Simulation summary

Si on Hf's site near the interface of HfO2/SiO2 on Si(001), 4.5 Å from the second SiO2/HfO2 interface, numbered 3, into amorphous HfO2, 7 O bonded / TASK (remark: one site in one model; shallow levels aren't counted; includes a wider rearrangement of the stack) / Fermi-level-independent charge state within the band gap of Si: 0.00 e
substitutional Ga on the Si site near the Si(001) surface covered with Si4O5N2, at a depth of 1.6 Å in amorphous Si4O5N2 from interface 2, with 1 N and 3 O nearest neighbors / TASK (remark: one site in one model; shallow levels aren't counted) / Fermi-level-independent charge state within the band gap of Si: -1 e